Simulation summary

Crystal	Symmetry	Method	Remark	Result
CsRbV2Cl8	R-3, no. 148	r2SCAN+U+rVV10	-	computed band gap 2.30 eV
Zr4AlC3	P63/mmc, no. 194	r²SCAN	metallic, and in good metals electrons carry most of the heat	bulk over shear modulus 1.31; longitudinal sound speed 7.53 km/s; transverse sound speed 4.63 km/s; mean sound speed 5.11 km/s; Debye temperature 613 K; minimum lattice thermal conductivity 1.5 W/(m K)